According to OFR2, V6AlSn (Pm-3, No. 200) (remark: doubtful: it includes the strain energy of another functional's geometry) has an energy of mixing from V3Sn and V3Al in the Pm-3n structure of 4.352 meV/atom. According to r2SCAN meta-GGA, Br substituting for S (next to 3 Mo) in WMo3S4Te4 (P-6m2) (1 in 16) has a theoretical gap between filled and empty levels of 0.000 eV. At the HSE06 hybrid DFT level, Pb on the Al site (next to 2 Al and 6 Au) in La2Au7Al3 (P2/m, No. 10) (1-in-6 replacement) shows a substitution energy of 0.89 eV. At the GGA-PBEsol level, a (101) film of Ca4PtAu (about 12 Å thick ({111} on the underlying cubic axes)) shows a work function of 2.77 eV. At the GGA-PBEsol level, the (10-10) facet of K2Mg2Si2O7 (P-31m, No. 162) (4.4 Å thick layer) shows an ionization energy of 4.21 eV. At the PET-OMat-S (machine-learned potential) level, HfZr3Zn2In5 (Pm, No. 6) shows a shear modulus (Hill average) of 48.61 GPa, a Young's modulus (Hill average) of 123.0 GPa, a highest zone-centre vibration of the computed cell of 209.0 cm⁻¹, an energy of mixing from Zr4Zn2In5 and Hf4Zn2In5 in the P2/m structure of -1.128 meV/atom, a Poisson's ratio (Hill average) of 0.265 and a longitudinal speed of sound in a polycrystal of 4.292 km/s. According to r2SCAN meta-GGA, the (110) facet of Y2SiS (I41/amd, No. 141) (9.9 Å thick layer) has a mean distance to the nearest neighbour of 2.788 Å, a distance between the film's outermost nuclei of 8.393 Å and a shortest distance between two atoms of 2.722 Å. At the HSE06 hybrid DFT level, PdCu5Zn6 (Cmmm, No. 65) shows a density of states within about 0.4 eV of the Fermi level of 0.223 states/eV per atom. At the DFT-LDA level, a neutral Fr monovacancy in Fr2AgInCl6 (Fm-3m, No. 225) (40-atom host supercell) shows a largest spin moment on one atom of 0.094 μB. At the GGA-PBEsol level, RhZn2Al6 (P-62m) shows a bulk modulus of 95 GPa. According to GGA-PBEsol, Sn5BiSe6 (C2/m) has a density of states within about 0.4 eV of the Fermi level of 0.295 states/eV per atom. At the GGA-PBEsol level, a sheet of SnZnSSe (remark: doubtful) shows an ionization energy of 5.55 eV. At the GGA-PBEsol level, AgAu3GeSb3 (Pm-3m) shows a formation energy of 0.05 eV/atom. At the GGA-PBEsol level, the (100) facet of BaAuIn2Ge (I4mm, No. 107) (9.3 Å thick layer) shows a surface energy of 0.73 J/m2. According to r2SCAN meta-GGA, the (111) facet of IrRh3 (Pm-3m, No. 221) (10.9 Å thick layer) has a mean distance to the nearest neighbour of 2.656 Å, a distance between the film's outermost nuclei of 8.714 Å and a shortest distance between two atoms of 2.644 Å. According to HSE06+D3(BJ), a nanosheet of Pt5Se7Te3 (Cm, No. 8) (1 monolayer) has a theoretical smallest direct gap of 1.487 eV.